First-principles data

amorphous indium gallium oxide with an atomic In:Ga ratio of 3:1, O atom (bonded to 2 In and 1 Ga; 2.78 Å from the defect) at an O vacancy holding two H (charge 0; as two H on metals; the missing O was bonded to 2 In and 2 Ga; nearest metals Ga at 1.8 Å, In at 2.3 Å, Ga at 2.5 Å, In at 2.6 Å and Ga at 3.5 Å) / LAK on r2SCAN geometries (remark: such values missed their lab check; a learned potential made the glass) / C_Q(¹⁷O): 4.49 MHz
F/GaAs(110) with 4.4 F atoms nm⁻² adsorbed on the originally clean surface, reaction HF(g) → F(surface) + 1/2 H2(g), 1.35 nm² cell / RPBE//r2SCAN+rVV10 (remark: r2SCAN+rVV10 missed its lab check on metals; a rebuilt layer, which a real surface needn't reach) / mean differential reaction energy over the range from zero to this coverage: -0.39 eV